{"compound": "orthorhombic NaLi2VS2Se2", "space_group": "No. 35", "method": "vdW-DF2", "E_mix (ref. Li3VS2Se2 and Na3VS2Se2, both Cmm2) [meV per atom]": -2.308}